{"formula": "CdZnCo2F8", "sg": "Cmmm", "case": "calculated at 300 K", "xc": "r²SCAN+U", "frequency at which the normalised accumulated lattice thermal conductivity for 100 nm crystallites reaches 50% [cm-1]": 82, "frequency at which the normalised accumulated lattice thermal conductivity for 100 nm crystallites reaches 90% [cm-1]": 221}
{"formula": "CuScZrSe4", "sg": "Imma", "case": "electrons in the conduction band", "xc": "r²SCAN + spin-orbit coupling", "remark": "The undoped crystal's own electrons and holes change the coefficient by 10 μV/K or more up to 10¹⁹ per cm³ at 300 K, up to 10²⁰ at 600 K and up to 10²⁰ at 900 K, and the second set's often at heavier doping and lower temperature too. Those values, of which some even have their sign reversed, hang on the overlap, and on giving electrons and holes the same relaxation time. r2SCAN can close a real gap. HSE06 gives these bands a gap of 0.31 eV", "S at carrier concentration 1e+18 cm⁻³ and T = 900 K [uV/K]": 1, "S at carrier concentration 1e+19 cm⁻³ and T = 900 K [uV/K]": -11, "S at carrier concentration 1e+20 cm⁻³ and T = 900 K [uV/K]": -94, "S at carrier concentration 1e+21 cm⁻³ and T = 900 K [uV/K]": -100}
{"formula": "La2Ta2O7F2", "sg": "C2/m", "case": "valence-band holes", "xc": "HSE06 + spin-orbit coupling", "maximum power factor per unit relaxation time (PF/τ) at 300 K [×10¹⁰ W/(m K² s)]": 13, "maximum power factor per unit relaxation time (PF/τ) at 600 K [×10¹⁰ W/(m K² s)]": 18, "maximum power factor per unit relaxation time (PF/τ) at 900 K [×10¹⁰ W/(m K² s)]": 23}
{"formula": "SrCaTeSe", "sg": "R3m", "xc": "r²SCAN+rVV10", "average phonon frequency of the Sr atoms [cm-1]": 115, "average phonon frequency of the Ca atoms [cm-1]": 162, "average phonon frequency of the Te atoms [cm-1]": 97, "average phonon frequency of the Se atoms [cm-1]": 119}
{"formula": "Sr2Al2GeO7", "sg": "P21", "case": "holes", "xc": "r²SCAN + spin-orbit coupling", "remark": "The holes are so heavy that they may hop rather than move in bands, which the calculation assumes", "S at carrier concentration 1e+18 cm⁻³ and T = 300 K [uV/K]": 728, "S at carrier concentration 1e+19 cm⁻³ and T = 300 K [uV/K]": 529, "S at carrier concentration 1e+20 cm⁻³ and T = 300 K [uV/K]": 333, "S at carrier concentration 1e+21 cm⁻³ and T = 300 K [uV/K]": 146}
{"formula": "potassium silicide", "sg": "P-43n", "case": "calculated at 300 K", "xc": "DFT-r2SCAN", "size of cubic forces relative to harmonic forces in per cent for classical thermal motion": 23, "Γ_4ph as a percentage of Γ_total for heat-carrying phonons": 6, "percentage of lattice thermal conductivity from wave-like tunnelling": 38}
{"formula": "PZT 50/50", "sg": "Cm", "case": "valence-band holes", "xc": "r²SCAN + spin-orbit coupling", "S at carrier concentration 1e+18 cm⁻³ and T = 600 K [uV/K]": 568, "S at carrier concentration 1e+19 cm⁻³ and T = 600 K [uV/K]": 372, "S at carrier concentration 1e+20 cm⁻³ and T = 600 K [uV/K]": 201, "S at carrier concentration 1e+21 cm⁻³ and T = 600 K [uV/K]": 109}
{"formula": "6H-perovskite Ba3MgRu2O9", "case": "calculated at 300 K", "xc": "DFT-r2SCAN", "median MFP of heat-carrying phonons [nm]": 28, "median heat-carrier speed [km/s]": 2.7, "median phonon scattering time for heat-carrying modes [ps]": 11}
{"formula": "AgAuP3", "sg": "C2/m", "case": "calculated at 300 K", "xc": "DFT-r2SCAN", "size of cubic forces relative to harmonic forces in per cent for classical thermal motion": 17, "Γ_4ph as a percentage of Γ_total for heat-carrying phonons": 27, "percentage of lattice thermal conductivity from wave-like tunnelling": 4}
{"formula": "BaMgB2O5", "sg": "P2_1/c", "xc": "DFT-r2SCAN", "average phonon frequency of the Ba atoms [cm-1]": 105, "average phonon frequency of the Mg atoms [cm-1]": 332, "average phonon frequency of the B atoms [cm-1]": 904, "average phonon frequency of the O atoms [cm-1]": 496}
{"formula": "BiCuO3", "sg": "P2_1/c", "case": "calculated at 600 K", "xc": "DFT-r2SCAN", "phonon thermal conductivity along the a axis [W/(m K)]": 1.8, "κ_ph ∥ b [W/(m K)]": 2.3, "lattice thermal conductivity along the c axis [W/(m K)]": 1.0}
{"formula": "CsNbB2O6", "sg": "Pmn2_1", "xc": "DFT-HSE06", "high-frequency relative permittivity": 3.09, "RI": 1.76, "optical anisotropy Δn": 0.066, "reflectivity below the band gap": 0.076, "clamped-ion polarisability [Å³ per formula unit]": 14.5}